First-principles data

| crystal | symmetry | system | theory | remark | result |
|---|---|---|---|---|---|
| Li2PdSe2 | Cmc2_1, No. 36 | - | rev-vdW-DF2 | - | hole mass (harmonic mean over directions) 0.629 m_e |
| Cs2ZnSi | Cmcm, No. 63 | -3% biaxial strain in the (001) plane, other dimensions held | PBEsol+D3(BJ) | - | hole mass (harmonic mean over directions) 0.441 m_e |
| As2SSe2 | C2/m | at 0.5 GPa | vdW-DF-cx | doubtful | hole mass (harmonic mean over directions) 0.337 m_e |
| CsAu | Pm-3m, No. 221 | - | rSCAN | - | hole mass (harmonic mean over directions) 0.198 m_e |
| ordered Mg0.5Cd0.5S | P3m1, No. 156 | - | r2SCAN meta-GGA | - | hole mass (harmonic mean over directions) 0.583 m_e |
| Sr2ZrSnO6 | P21/c | - | r2SCAN meta-GGA | doubtful | hole mass (harmonic mean over directions) 2.457 m_e |
| In4Al3N7 | R3m, No. 160 | - | r²SCAN+rVV10 | - | hole mass (harmonic mean over directions) 0.681 m_e |
| BeTe | F-43m, No. 216 | -1.2% uniaxial strain along [110] | DFT (PBEsol) | - | hole mass (harmonic mean over directions) 0.282 m_e; energy relative to the unstrained cell 1.181 meV/atom; uniaxial stress, positive in tension -1.312 GPa |
| Ge4TeF6 | R3, No. 146 | - | GLLB-SC | doubtful | hole mass (harmonic mean over directions) 0.476 m_e |
| WO3 | P2_1/c, No. 14 | - | r²SCAN+rVV10 | - | hole mass (harmonic mean over directions) 2.188 m_e |
| Cu2SiS2Se | Imm2, No. 44 | - | r2SCAN meta-GGA | doubtful | hole mass (harmonic mean over directions) 1.101 m_e |
| Rb2KNF6 | Fm-3m, No. 225 | - | DFT (PBEsol) | - | hole mass (harmonic mean over directions) 1.981 m_e; shear modulus (Hill average) 17.53 GPa; Young's modulus (Hill average) 46.08 GPa; elastic constant C11 87.15 GPa; elastic constant C12 18.52 GPa |
| LiLa2FeO6 | R-3, No. 148 | +1.5% uniaxial strain along [0001] | LDA+U | not the ground state; doubtful | hole mass (harmonic mean over directions) 1.278 m_e |
| In2Ga4SeS5 | Cm, No. 8 | +3.6% shear strain between [010] and [100] | PBEsol+D3(BJ) | - | hole mass (harmonic mean over directions) 0.320 m_e |
| PbTi2SnO6 | Fm-3m, No. 225 | - | DFT (PBEsol) | - | hole mass (harmonic mean over directions) 0.380 m_e; shear modulus (Hill average) 95.68 GPa; Young's modulus (Hill average) 245.9 GPa; elastic constant C11 319.1 GPa; elastic constant C12 126.2 GPa |
| CaSbO3 | R-3 | - | PBEsol+D3(BJ) | doubtful | hole mass (harmonic mean over directions) 1.320 m_e |